{"compound": "amorphous Si28B24N54C8H10 cell representing SiBCN with 8 at.% H", "system": "one N2 molecule, bottleneck in one amorphous cell, ringed by 5 Si, 2 B and 7 N atoms, centred 1.59 Å from the closest atom of the unperturbed matrix, shortest contact d(N–H) = 1.93 Å", "method": "r2SCAN on r2SCAN+rVV10 geometries", "remark": "not checked against measurements; the glass is a bond-switching model; for the intact gas, which may also react with the glass", "activation energy for permeation, from the gas phase to the top of the easiest path through the glass [eV]": 1.57, "percolation barrier for diffusion through the glass, measured from the deepest site [eV]": 1.69}
{"compound": "porous organosilicate glass (SiCOH) with two methyl groups to three Si (modelled as Si27C18O45H54)", "system": "one Ar atom, at one cell's bottleneck, centred 3.16 Å from the nearest atom of the undisturbed glass, closest contact Ar to H 3.19 Å", "method": "PBE0-D3(BJ) on r2SCAN+rVV10 geometries", "remark": "not checked against measurements; the glass is a bond-switching model; the top is approximate, as no saddle converged", "activation energy for permeation, from the gas phase to the top of the easiest path through the glass [eV]": -0.10, "percolation barrier for diffusion through the glass, measured from the deepest site [eV]": 0.07}
{"compound": "densified amorphous SiO2", "system": "one HCl molecule, at one cell's bottleneck, in a ring of 11 Si and 11 O atoms, centred 1.39 Å from the nearest atom of the undisturbed glass, closest contact H to O 2.03 Å", "method": "rev-vdW-DF2 on r2SCAN+rVV10 geometries", "remark": "not checked against measurements; the glass is a bond-switching model; for the intact gas, which may also react with the glass", "activation energy for permeation, from the gas phase to the top of the easiest path through the glass [eV]": 3.02, "percolation barrier for diffusion through the glass, measured from the deepest site [eV]": 2.65}
{"compound": "hydrogenated amorphous silicon carbonitride (SiCN:H) with 39% H (modelled as Si36N22C28H54)", "system": "one Kr atom, at one cell's bottleneck, in a ring of 13 Si, 10 C and 3 N atoms, centred 1.66 Å from the nearest atom of the undisturbed glass, closest contact Kr to H 2.51 Å", "method": "r2SCAN+rVV10", "remark": "not checked against measurements; the glass is a bond-switching model", "activation energy for permeation, from the gas phase to the top of the easiest path through the glass [eV]": 0.92, "percolation barrier for diffusion through the glass, measured from the deepest site [eV]": 1.18, "permeation-barrier zero-point correction ΔE_ZPE [eV]": 0.02}
{"compound": "a-Si:H (10% H, H12Si108 cell)", "system": "one CH4 molecule, bottleneck geometry for a single cell: centre to nearest atom of the empty glass 1 Å, shortest guest–glass separation H···Si 2.10 Å", "method": "r2SCAN+rVV10", "remark": "not checked against measurements; a learned potential made the glass; bonds of the glass change; what the saddle joins is unconfirmed; the barrier is only a lower bound for its path; one of the path's saddles is unconfirmed, so the barrier may be too low; a lower path may be missing", "activation energy for permeation, from the gas phase to the top of the easiest path through the glass [eV]": 4.84, "percolation barrier for diffusion through the glass, measured from the deepest site [eV]": 5.16, "permeation-barrier zero-point correction ΔE_ZPE [eV]": -0.03}
{"compound": "GeS2 with an amorphous structure", "system": "one H2 molecule", "method": "rev-vdW-DF2 on r2SCAN+rVV10 geometries", "remark": "not checked against measurements; a learned potential made the glass; in some cells the top is approximate, as no saddle converged, or one of the path's saddles is unconfirmed, so the barrier may be too low", "overall permeation barrier along the optimal minimum-energy path (MEP) through the glass, referenced to the isolated gas species (5-cell median) [eV]": 0.18, "median diffusion barrier over 5 cells (highest point on the lowest-barrier path through the glass, relative to the lowest-energy site) [eV]": 0.27}
{"compound": "Si30C10O55H30 model of organosilicate glass (SiCOH) with a methyl-to-silicon ratio of 1:3", "system": "one N2 molecule, bottleneck geometry for a single cell: centre to nearest atom of the empty glass 1.79 Å, shortest guest–glass separation N···H 2.48 Å", "method": "PBE0-D3(BJ) on r2SCAN+rVV10 geometries", "remark": "not checked against measurements; the glass is a bond-switching model; what the saddle joins is unconfirmed; the top is approximate, as no saddle converged", "activation energy for permeation, from the gas phase to the top of the easiest path through the glass [eV]": 0.03, "percolation barrier for diffusion through the glass, measured from the deepest site [eV]": 0.26}
{"compound": "amorphous SiO2 with one OH group to six Si (modelled as Si36O75H6)", "system": "one Kr atom, at one cell's bottleneck, in a ring of 7 Si and 7 O atoms, centred 2.16 Å from the nearest atom of the undisturbed glass, closest contact Kr to O 2.75 Å", "method": "PBE0-D3(BJ) on r2SCAN+rVV10 geometries", "remark": "not checked against measurements; the glass is a bond-switching model", "activation energy for permeation, from the gas phase to the top of the easiest path through the glass [eV]": 1.42, "percolation barrier for diffusion through the glass, measured from the deepest site [eV]": 1.77}